## Ba1 Bi1 O6 Sb1 in P312
MS-PBEl results
V/N: 17 Å3/atom

## Ga4SbAsBi2 in I-4
N12 results
V/N: 29 Å3/atom